Calculations on a (111) slab of cubic CdPd3O4 (space group Pm-3n, cubic) (terminated by Pd3O4 over Cd) with DFT (r2SCAN) yield a work function Φ of 4.97 eV.
Calculations on a (111) slab of antiperovskite Mn3AgN (space group Pm-3m, cubic) (terminated by N over Mn3Ag) with DFT (r2SCAN) yield a work function Φ of 4.72 eV.
Calculations on a (001) slab of orthorhombic MnFe3Al2 (space group Cmmm, orthorhombic) (terminated by 3 Fe over MnAl2) with DFT (r2SCAN) yield a work function Φ of 4.58 eV.
Calculations on the (100) surface of Cu3Al (space group Pmmn) (ending in Cu3Al over Cu3Al) with DFT (r2SCAN) yield a work function Φ of 4.89 eV.
Calculations on a (001) slab of monoclinic Hf3Zr2Fe2 (space group C2/m, monoclinic) (terminated by Hf over Fe) with DFT (r2SCAN) yield a work function Φ of 3.21 eV.
With DFT (r2SCAN), we obtain for the (001) surface of MgZrNi2Bi2 (space group I-42d) (ending in 2 Ni over MgZrBi2) a work function Φ of 3.63 eV.
Calculations on the (10-11) surface of BaPd5 (space group P6/mmm) (ending in half a plane of Pd over BaPd2) with DFT (r2SCAN) yield a work function Φ of 3.57 eV.
With DFT (r2SCAN), we obtain for a (10-11) slab of rhombohedral Ca3Au4 (space group R-3, rhombohedral) (terminated by Au over Ca) a work function Φ of 3.01 eV.
With DFT (r2SCAN), we obtain for the (100) surface of DyNiBi (space group F-43m) (ending in half a plane of Ni over DyBi) a work function Φ of 3.40 eV.
Calculations on a (001) slab of orthorhombic Ba2ErCu4O8 (space group Cmmm, orthorhombic) (terminated by Cu4O6 over Ba2ErO2) with DFT (r2SCAN) yield a work function Φ of 6.08 eV.
With DFT (r2SCAN), we obtain for a (011) slab of orthorhombic Y3Mg2Ir2PtZn (space group Amm2, orthorhombic) (terminated by YMgPt over Zn) a work function Φ of 3.36 eV.
With DFT (r2SCAN), we obtain for a (100) slab of tetragonal Ni3Pt (space group P4/mmm, tetragonal) (terminated by 2 Ni over NiPt) a work function Φ of 4.26 eV.
Calculations on a (10-11) slab of hexagonal Li4Ba (space group P63/mmc, hexagonal) (terminated by Li over Li and Li) with DFT (r2SCAN) yield a work function Φ of 2.74 eV.
Calculations on a (10-11) slab of hexagonal close-packed nickel (terminated by Ni over Ni) with DFT (r2SCAN) yield a work function Φ of 4.70 eV. In experiments on Ni (Fm-3m), the work function is 5.15 eV (clean metal electrode).
With DFT (r2SCAN), we obtain for the (100) surface of rock-salt HoSe (space group Fm-3m) (ending in HoSe over HoSe) a work function Φ of 2.75 eV.
With DFT (r2SCAN), we obtain for a (021) slab of orthorhombic CuNiS2 (space group Cmc21, orthorhombic) (terminated by half a plane of S over NiS) a work function Φ of 5.54 eV.